[DFT (PBEsol)] SrNiTeO6 (P312) (remark: doubtful): low-frequency dielectric constant = 10.8